DFT results

Compound	Symmetry	Theory	Calculated minimum direct band gap [eV]
AlInSc2N4	R-3m	HSE03	3.177
BiLiSr	P-6m2	MVS	1.597
KZnP	P63/mmc	DD-RSH-CAM	1.845
Zn4Cd3S7	R3m	mBEEF	2.131